Simulation summary

Ni2AuZn in I4/mmm (-2.25% biaxial strain in the (001) plane) was studied in PBEsol+DMFT, where its largest lasting moment of a d shell in the paramagnet equals 0.198 μB, its largest instantaneous moment of a d shell equals 0.970 μB and its mass enhancement of the quasiparticles equals 1.842. Within PBEsol+DMFT, CrV2Te4 in Cm is found to have a largest lasting moment of a d shell in the paramagnet of 3.370 μB and a largest instantaneous moment of a d shell of 3.608 μB. RhNi3Cu4 in I4/mmm was studied in PBEsol+DMFT, where its largest lasting moment of a d shell in the paramagnet equals 0.391 μB, its largest instantaneous moment of a d shell equals 1.141 μB and its mass enhancement of the quasiparticles equals 1.922. Within PBEsol+DMFT, NbTa3B4 in Pmm2 is found to have a largest lasting moment of a d shell in the paramagnet of 0.000 μB, a largest instantaneous moment of a d shell of 1.678 μB and a mass enhancement of the quasiparticles of 1.017. Within PBEsol+DMFT, HfZrV₂S₄Se₄ in #12 is found to have a largest lasting moment of a d shell in the paramagnet of 1.038 μB, a largest instantaneous moment of a d shell of 1.977 μB and a mass enhancement of the quasiparticles of 2.027. Within PBEsol+DMFT, RuNi6Cu in P4/mmm is found to have a largest lasting moment of a d shell in the paramagnet of 0.409 μB, a largest instantaneous moment of a d shell of 1.578 μB and a mass enhancement of the quasiparticles of 1.784. body-centered cubic vanadium (+1.5% [111] uniaxial strain) was studied in PBEsol+DMFT, where its largest lasting moment of a d shell in the paramagnet equals 0.311 μB, its largest instantaneous moment of a d shell equals 1.927 μB and its mass enhancement of the quasiparticles equals 1.340. Within PBEsol+DMFT, Cr₅Fe in #65 is found to have a largest lasting moment of a d shell in the paramagnet of 1.106 μB, a largest instantaneous moment of a d shell of 2.000 μB and a mass enhancement of the quasiparticles of 1.926. CoIn₂Ni₉ in #123 was studied in PBEsol+DMFT, where its largest lasting moment of a d shell in the paramagnet equals 1.349 μB, its largest instantaneous moment of a d shell equals 1.782 μB and its mass enhancement of the quasiparticles equals 2.438. NbFe₃Te₄ in #215 was studied in PBEsol+DMFT, where its largest lasting moment of a d shell in the paramagnet equals 2.701 μB and its largest instantaneous moment of a d shell equals 2.828 μB. Within PBEsol+DMFT, IrCo₃ in #44 (biaxial ε_∥ = -1.6%, (001) plane) is found to have a largest lasting moment of a d shell in the paramagnet of 0.605 μB, a largest instantaneous moment of a d shell of 1.577 μB and a mass enhancement of the quasiparticles of 1.865. Ru6Cd5P in Immm (at 20 GPa) was studied in PBEsol+DMFT, where its largest lasting moment of a d shell in the paramagnet equals 0.352 μB, its largest instantaneous moment of a d shell equals 1.528 μB and its mass enhancement of the quasiparticles equals 1.331.